Calculated properties

Formula & Symmetry & Method & C44 [GPa] & Hill-averaged Poisson ratio \\
\hline
YZrBi & P4/nmm & SevenNet-0 (machine-learned potential) & 19.71 & 0.388 \\